## Ti2Ga/CdTe(001) interface
r2SCAN with HSE06 band edges results
remark: this method failed its lab check
electron barrier: 0.38 eV
hole barrier: 0.87 eV

## CoCr2O4(111) with a 6H SiC(0001)B overlayer
r2SCAN+rVV10 results
work of separation: 3.35 J/m²
shortest distance across: 1.82 Å
interface dipole: 0.75 eV